Simulation summary

GGA-PBEsol gives orthorhombic GeSc$_{2}$SeTe$_{3}$ (space group Imm2, No. 44) (-2.25% (100) biaxial strain) a longest Sc–neighbour distance in the first coordination sphere of 2.929 angstrom and an ε$_{zz}$ (z normal to the (100) plane) of 0.411 %.
GGA-PBEsol gives L12 NiAu$_{3}$ (space group Pm$\bar{3}$m, No. 221) (external pressure of 6 GPa) (remark: doubtful) a mean density of states in a window of roughly ±0.2 eV centred on E$_{F}$ of 0.574 states/eV per atom.
GGA-PBE predicts that cubic InAg$_{2}$Mg (space group Fm$\bar{3}$m, No. 225) (uniaxial strain ε = -4.5% along [111]) has a cell volume per atom of 19 Å3/atom.
PBE+D3(BJ) gives rhombohedral ZnGeN$_{2}$ (space group R$\bar{3}$m, No. 166) a formation energy per atom of 0.1 eV/atom.
optB88-vdW gives monoclinic Pt$_{2}$SSe$_{3}$ (space group Cm, No. 8) (-0.8% (100) biaxial strain) (remark: doubtful) a mean density of states in a window of roughly ±0.2 eV centred on E$_{F}$ of 0.192 states/eV per atom.
HSEsol predicts that a sheet of MgP2SnS6 has a CBM depth below vacuum of 3.7 eV.
PET-OMAD-S+D3(BJ) (machine-learned potential) gives orthorhombic GeSbSe (space group Pnna, No. 52) (-1.5% (001) biaxial strain) an elastic strain energy of 2.480 meV atom⁻¹ and a direction-averaged in-plane stress σ$_{ip}$ (positive for tension) of -1.020 GPa.
SevenNet-0 (machine-learned potential) gives K2AuTlI6 (space group P4/mmm) a cell volume per atom of 45 Å3/atom.
MACE-MPA-0 (machine-learned potential) predicts that RuIr3GeSi3 (space group R3) has an elastic stiffness constant C$_{44}$ of 91.78 GPa, a VRH Poisson's ratio of 0.346, a longitudinal wave velocity of the polycrystalline aggregate of 5.793 km/s, a polycrystalline transverse sound velocity of 2.811 km/s and a Debye temperature Θ$_{D}$ from the average sound velocity of 395.4 K.
DFT-LDA predicts that sinoite (Si$_{2}$N$_{2}$O) (ε = +2% along [100], all other strain components zero) has a lowest optical-branch frequency at the BZ center (negative for an imaginary mode) of 180.8 1/cm.
DFT-LDA gives SiGe7 (space group Amm2) (+2% uniaxial strain along [010]) a lowest optical-branch frequency at the BZ center (negative for an imaginary mode) of 58.18 1/cm.
PET-OMat-S (machine-learned potential) gives monoclinic WTiGe$_{2}$Si$_{2}$ (space group C2, No. 5) a cell volume per atom of 15 Å3/atom.
DFT-LDA gives a nanosheet of NbTe4W a work function Φ of 5.2 eV.
GGA-PBE gives orthorhombic PbCu$_{2}$P$_{2}$Cl$_{2}$ (space group Fmm2, No. 42) a mean density of states in a window of roughly ±0.2 eV centred on E$_{F}$ of 0.334 states/eV per atom.
HSE06@PBE predicts that weberite-type TaY$_{3}$O$_{7}$ (space group C222$_{1}$, No. 20) (ε = +2% along [010], all other strain components zero) has a calculated electronic band gap of 5.4 eV.
GGA-PBEsol gives rhombohedral ZrAl$_{2}$BaO$_{6}$ (space group R32, No. 155) a hole eff. mass (directional harmonic avg.) of 1.053 m_0.
GGA-PBE predicts that Sc4GaAl3N8 (space group Pm) (-1% uniaxial strain along [100]) has a calculated electronic band gap of 0.6 eV.
r²SCAN predicts that trigonal ZrHfCN (space group P3m1, No. 156) has a mean density of states in a window of roughly ±0.2 eV centred on E$_{F}$ of 0.287 states/eV per atom and an average band velocity magnitude at E$_{F}$ of 5.532 10⁵ m/s.
GGA-PBEsol gives Al2RuFeO6 (space group C2/m) a mean density of states in a window of roughly ±0.2 eV centred on E$_{F}$ of 0.647 states/eV per atom, a spin polarisation near the Fermi level of -15.77 % and a maximum local spin moment of 2.509 μ_B.
GGA-PBEsol gives tetragonal Cr$_{2}$MoTiC$_{2}$ (space group P4mm, No. 99) a calculated electronic band gap of 0.0 eV.
Experimentally, WO3 (P21/c) has a smallest direct gap of 3.5 eV (direct optical gap, photoelectrochemical). HSE06@PBE gives ReO3-type WO$_{3}$ a calculated E$_{g}$ (direct) of 3.157 eV.
DFT-LDA predicts that CaTaNb2O6 (space group Amm2) (remark: doubtful) has a mean density of states in a window of roughly ±0.2 eV centred on E$_{F}$ of 0.314 states/eV per atom.
r²SCAN gives rhombohedral TiHfNi$_{2}$O$_{6}$ (space group R3, No. 146) (+1.6% (0001) biaxial strain) a maximum local spin moment of 1.667 μ_B.
r²SCAN gives orthorhombic Nb$_{2}$CN (space group Pmc2$_{1}$, No. 26) (external pressure of 4.5 GPa) a lattice parameter a of 3.271 angstrom, a unit-cell parameter b of 5.600 angstrom, a unit-cell edge length c of 5.819 angstrom, a ρ$_{calc}$ of 6.600 g cm⁻³ and a mean nearest-neighbour (NN) spacing of 2.026 angstrom.